Computed values

| formula | symmetry | method | volume [Å³ per atom] |
|---|---|---|---|
| Au2SnSb3 | R-3 | r²SCAN+rVV10 | 25 |